Formula; Symmetry; Theory; Result
orthorhombic Ag5 Al2 Ca1; Immm; DFT-r2SCAN; "11 component of the elastic stiffness tensor in Voigt notation 73.8 GPa; 12 component of the elastic stiffness tensor in Voigt notation 64.0 GPa; 13 component of the elastic stiffness tensor in Voigt notation 58.9 GPa; 22 component of the elastic stiffness tensor in Voigt notation 129 GPa; 23 component of the elastic stiffness tensor in Voigt notation 61.6 GPa; 33 component of the elastic stiffness tensor in Voigt notation 103 GPa"
Cs2Sr2(CO3)3; I213; DFT-r2SCAN; "Sr NQCC (absolute value) 40.9 MHz; highest zero-field quadrupole resonance frequency of the Sr nuclei 6.81 MHz; EFG Vzz (C) 2.94 ×10²¹ V/m²; quadrupole asymmetry parameter for carbon 0.02"
tetragonal Ag2 Ge1 In1 S4; I-4; DFT-r2SCAN; "imaginary part of the interband dielectric function at 3 eV 4.9; imaginary part of the interband dielectric function at 5 eV 6.8"
orthorhombic La2 Mg4 Ni1 Pd1; Amm2; DFT-r2SCAN; "per-atom electron population of the occupied La(5d) states 2.7; EF-referenced center of mass of the occupied La 5d partial DOS -1.75 eV; per-atom electron population of the occupied La(4f) states 0.2; EF-referenced center of mass of the occupied La 4f partial DOS -1.28 eV; per-atom electron population of the occupied Ni(3d) states 9.0; EF-referenced center of mass of the occupied Ni 3d partial DOS -1.57 eV"
tetragonal Ga4 Rh5 Zr1; P4/mmm; DFT-r2SCAN; "imaginary part of the interband dielectric function at 0.5 eV 35; imaginary part of the interband dielectric function at 0.75 eV 26; imaginary part of the interband dielectric function at 1 eV 24; imaginary part of the interband dielectric function at 1.25 eV 26; imaginary part of the interband dielectric function at 1.5 eV 26; imaginary part of the interband dielectric function at 2 eV 18"
Ti2PtGa; P4/mmm; DFT-r2SCAN; absolute local spin moment on Ti including SOC 0.55 Bohr magnetons
monoclinic Gd1 O6 Sb1 Sr2; P2_1/c; DFT-r2SCAN; "44 component of the elastic stiffness tensor in Voigt notation 73.8 GPa; 55 component of the elastic stiffness tensor in Voigt notation 65.0 GPa; 66 component of the elastic stiffness tensor in Voigt notation 86.6 GPa; 15 component of the elastic stiffness tensor in Voigt notation -1.1 GPa; 25 component of the elastic stiffness tensor in Voigt notation 6.8 GPa; 35 component of the elastic stiffness tensor in Voigt notation -8.1 GPa"
rhombohedral Cl6 Li2 Pb1 Sr1; R3; r2SCAN+rVV10; ΔHf -2.12 eV per atom
orthorhombic Cd2 Hg1 Se1 Te2; Cmc2_1; DFT-HSE06; computed energy band gap 1.01 eV
tetragonal Cu3 Sb4 Sr2 Zn1; P-4m2; DFT-r2SCAN; "R at λ = 450 nm 50 %; R at λ = 550 nm 45 %; R at λ = 633 nm 39 %; R at λ = 650 nm 38 %"
Sr2CrRuO6; C2/m; r2SCAN+U shifted to the HSE06 gap; "static refractive index n(0) 2.58; ε_inf 6.68; refractive index at 589 nm 3.08; double refraction at long wavelengths 0.011; optical anisotropy Δn (589 nm) 0.022; energy at which direct absorption first reaches 1 per micrometre 2.30 eV"
cubic Mn3 S3 Se1; I-43m; DFT-r2SCAN; magnetic moment per atom 1.86 Bohr magnetons per atom